Simulation summary

Task: estimate the transition-state theory on r²SCAN+rVV10 result for the reaction Ru(tmm)(CO)3 → Ru(tmm)(CO)2* + CO* (Ru(tmm)(CO)3 = tricarbonyl(trimethylenemethane)ruthenium) at a full inhibitor layer of 1-octanethiol (bound by OctSH → C8H17S* + ½ H2; 5.6 per nm²), less one molecule per cell, on TiN(100) (clean surface) (10 Pa gas pressure, 1.78 nm² cell) (remark: not checked against measurements; a higher saddle may lie on the way; from a constrained structure, not a true saddle; the reference layer relaxed to a lower form; with estimated vibrations).
Answer: common logarithm of the rate coefficient for the reverse process (per second) at 250 °C 6.9

Q: What does transition-state theory on rev-vdW-DF2//r²SCAN+rVV10 give for the reaction Ru(tmm)(CO)3 → Ru(tmm)(CO)2* + CO* (Ru(tmm)(CO)3 = tricarbonyl(trimethylenemethane)ruthenium) at a full inhibitor layer of diethyl sulfide (bound by Et2S → C4H9S* + ½ H2; 2.7 per nm²), less one molecule per cell, on clean (111) surface of copper (10 Pa gas pressure, 1.48 nm² cell) (remark: not checked against measurements; the inhibitors move aside, over an unknown barrier; with estimated vibrations)?
A: The common logarithm of the rate coefficient for the reverse process (per second) at 250 °C is 5.5 and the log10 of the one-way (forward) rate per site in s⁻¹ at 250 °C, with no reverse reaction is -2.9.